First-principles data

Formula  Space group  System  Theory  Maximum power factor divided by relaxation time at 300 K [×10¹⁰ W/(m K² s)]  Maximum power factor divided by relaxation time at 600 K [×10¹⁰ W/(m K² s)]  Maximum power factor divided by relaxation time at 900 K [×10¹⁰ W/(m K² s)]
Zn(NO3)2·2H2O  P21/c  hole transport  HSE06+SOC  7.0  11  12